Computed values

Task: estimate the Boltzmann equation in the hybrid HSE06 result for Mn₂O(BO₃) in P2₁/c.
Answer: share of the lattice thermal conductivity that is tunnelling between modes at 300 K by the Boltzmann equation in HSE06 13.44 % and mean width of the phonons, as a share of their frequency, at 300 K by the Boltzmann equation in HSE06 2.53 %

Q: What does Boltzmann equation in the hybrid HSE06 give for BeAl₂SiN₄ in I4̄2m?
A: The share of the lattice thermal conductivity that is tunnelling between modes at 300 K by the Boltzmann equation in HSE06 is 0.24 %, the ratio of the best direction's lattice thermal conductivity to the worst's at 300 K by the Boltzmann equation in HSE06 is 1.18, the lattice thermal conductivity in its worst direction at 300 K by the Boltzmann equation in HSE06 is 107.67 W/(m K), the mean width of the phonons, as a share of their frequency, at 300 K by the Boltzmann equation in HSE06 is 0.24 %, the mean lattice thermal conductivity at 300 K by the Boltzmann equation in HSE06 is 113.99 W/(m K) and the mean lattice thermal conductivity in HSE06 at 300 K in grains of 20 nm is 20.5 W/(m K).

Q: What does Boltzmann equation in the hybrid HSE06 give for kesterite silver zinc tin sulfide?
A: The share of the lattice thermal conductivity that is tunnelling between modes at 300 K by the Boltzmann equation in HSE06 is 6.92 %, the ratio of the best direction's lattice thermal conductivity to the worst's at 300 K by the Boltzmann equation in HSE06 is 1.07, the lattice thermal conductivity in its worst direction at 300 K by the Boltzmann equation in HSE06 is 1.37 W/(m K), the mean width of the phonons, as a share of their frequency, at 300 K by the Boltzmann equation in HSE06 is 3.34 % and the mean lattice thermal conductivity in HSE06 at 300 K is 1.4 W/(m K).

Task: estimate the Boltzmann equation in the hybrid HSE06 result for Y₂BeO₄ in Pnma.
Answer: share of the lattice thermal conductivity that is tunnelling between modes at 300 K by the Boltzmann equation in HSE06 13.00 %, ratio of the lattice thermal conductivity in HSE06 at 300 K in the best direction to that in the worst 1.46, lattice thermal conductivity in HSE06 at 300 K in the worst direction 3.58 W/(m K), mean width of the phonons, as a share of their frequency, in HSE06 at 300 K 4.2 % and mean lattice thermal conductivity at 300 K by the Boltzmann equation in HSE06 4.15 W/(m K)